Simulation summary

[DFT (r2SCAN)] PdNi₃Ge₂Si₂ (Pm, monoclinic): electronic DOS in a window of about ±0.4 eV centered on the Fermi energy = 0.289 states/eV per atom